Computed values

According to r2SCAN, a Ti₂GaN MAX phase(101̄0) slab (5.2 Å film) has a density of states within about 0.2 eV of the Fermi energy of 0.649 states/eV per atom. At the WC level, a CaCo₂Sn₂(101) slab in I4/mmm, No. 139 (3.9 Å film) shows a density of states within about 0.2 eV of the Fermi energy of 1.144 states/eV per atom, a spin polarization around the Fermi energy of -33.57 % and a largest local magnetic moment (spin contribution) of 1.233 μ_B. At the HSE06 level, the (110) surface of Ir3InAl2 in P4/mmm (8.4 Å film) shows a density of states within about 0.2 eV of the Fermi energy of 0.455 states/eV per atom. According to vdW-DF, a ScAgSn(112̄0) slab in P6̄m2, No. 187 (7.0 Å film) has a density of states within about 0.2 eV of the Fermi energy of 0.777 states/eV per atom. According to PBEsol, the (0001) surface of hcp Ba in P63/mmc (10.7 Å film) has a density of states within about 0.2 eV of the Fermi energy of 2.171 states/eV per atom. At the r2SCAN+rVV10 level, a BaCuSnSb(100) slab in Cmcm, No. 63 (11.8 Å film) shows a density of states within about 0.2 eV of the Fermi energy of 0.503 states/eV per atom. According to r2SCAN+SOC, a MoCu₄(110) slab in I4/mmm, No. 139 (5.4 Å film) has a density of states within about 0.2 eV of the Fermi energy of 0.692 states/eV per atom. At the r2SCAN level, an AuSn(100) slab in Pnma, No. 62 (13.0 Å film) (remark: doubtful) shows a density of states within about 0.2 eV of the Fermi energy of 0.364 states/eV per atom. According to r2SCAN, a Pt₂Ni(001) slab in I4₁/amd, No. 141 (22.8 Å film) (remark: doubtful) has a density of states within about 0.2 eV of the Fermi energy of 1.120 states/eV per atom and a spin polarization around the Fermi energy of -55.89 %. At the PBEsol level, Ta4AlGe in I422 shows a density of states within about 0.2 eV of the Fermi energy of 0.603 states/eV per atom, a shear modulus (VRH average) of 112.2 GPa, an E_VRH of 284.4 GPa, an elastic constant C11 of 307.0 GPa, an elastic constant C12 of 171.7 GPa and an elastic constant C13 of 132.9 GPa. According to PBEsol, a Mg₄TiPt₅(110) slab in P4/mmm, No. 123 (6.2 Å film) has a density of states within about 0.2 eV of the Fermi energy of 0.543 states/eV per atom. At the r2SCAN+SOC level, HfAg in P4/nmm, No. 129 shows a density of states within about 0.2 eV of the Fermi energy of 0.522 states/eV per atom and a mean carrier speed at the Fermi energy of 4.723 10⁵ m/s. At the r2SCAN+rVV10 level, a NbRu₂Al(110) slab in P4/mmm, No. 123 (4.4 Å film) shows a density of states within about 0.2 eV of the Fermi energy of 0.966 states/eV per atom. According to LDA, the (10-11) surface of MgNi6Ge6 in P6/mmm (11.4 Å film) has a density of states within about 0.2 eV of the Fermi energy of 0.506 states/eV per atom. At the r2SCAN-L level, CoSn₄ in Ccce, No. 68 shows a density of states within about 0.2 eV of the Fermi energy of 0.399 states/eV per atom. At the PBEsol level, a slab cut parallel to the (112̄0) plane of MgIr₂Zn₆ (about 7 Å thick ({10-10} on the underlying hexagonal axes)) (remark: doubtful) shows a density of states within about 0.2 eV of the Fermi energy of 0.346 states/eV per atom.